- Ca2GeSiN4 (I-4): PBEsol bulk modulus 131 GPa
- Lu₂Co₃O₇ (lutetium cobalt oxide) (Pnnm): r2SCAN bulk modulus 165 GPa
- NbCoSi (niobium cobalt silicide) (F4̄3m): r2SCAN bulk modulus 207 GPa
- Zr₃C₂As₂ (P3̄m1): r2SCAN bulk modulus 159 GPa
- Al₃GeP₂ (I4̄m2): PBEsol bulk modulus 75 GPa
- Co₅SiB₂ (I4/mcm): r2SCAN bulk modulus 247 GPa
- Sr₂Ir₃Ga intermetallic (R3̄m): r2SCAN bulk modulus 131 GPa
- WTeO₆ (P2₁/c): r2SCAN+U bulk modulus 84 GPa
- EuGe₁₅SiTe₃₁ (P1): r2SCAN+rVV10 bulk modulus 17 GPa
- Ti₆PdAu intermetallic (Pm3̄): r2SCAN bulk modulus 142 GPa
- ZrGe₇O₁₆ (C2): PBEsol bulk modulus 13 GPa
- Cs₂Lu₂Ti₃O₁₀ (cesium lutetium titanium oxide) (C2/c): r2SCAN+U+rVV10 bulk modulus 77 GPa
- Mn₃AlC (manganese aluminum carbide) (Cmcm): r2SCAN bulk modulus 133 GPa
- BaCoAl₄ intermetallic (Pmma): r2SCAN bulk modulus 58 GPa
- BaSr8CaSi4Se8 (Pmn21): r2SCAN bulk modulus 41 GPa
- Ti₂Al₂C (titanium aluminum carbide) (P3̄m1): r2SCAN+rVV10 bulk modulus 134 GPa
- Al₆GaZn₈Ni₁₃CoTi (Amm2): r2SCAN bulk modulus 160 GPa
- CsGa₂RuO₆ (cesium gallium ruthenium oxide) (Cmcm): r2SCAN+rVV10 bulk modulus 66 GPa
- BiSi₃Te₆ (C2/m): r2SCAN+rVV10 bulk modulus 19 GPa
- ScTiNiSi₂ (scandium titanium nickel silicide) (Pmmn): r2SCAN bulk modulus 145 GPa
- Li₁₇In₂₁O₄₀ (lithium indium oxide) (P1): r2SCAN bulk modulus 109 GPa
- Bi₁₅NaO₈F₃₂ (P1): r2SCAN+rVV10 bulk modulus 61 GPa
- Hf₆ON₂ (P3̄1m): r2SCAN bulk modulus 189 GPa
- nickel sulfate (Cmcm): r2SCAN+U bulk modulus 94 GPa
- Magnéli phase Ti₇O₁₃: r2SCAN+U bulk modulus 196 GPa
- Ca2Hf3Ge4 (Pnma): r2SCAN bulk modulus 87 GPa
- Sc₂BiSbO₈ (Imm2): r2SCAN+rVV10 bulk modulus 180 GPa
- Ba3NiRu2O9 (P63/mmc): r2SCAN bulk modulus 122 GPa
- RbMg₆AlGe₃O₁₄HF (P1̄): r2SCAN bulk modulus 65 GPa
- Nb₂KCS₂ (P3̄m1): r2SCAN bulk modulus 111 GPa
- Sc₈B₈N₃Br (P3m1): r2SCAN bulk modulus 171 GPa
- K2Li13CuSi4O16 (C2/m): r2SCAN bulk modulus 74 GPa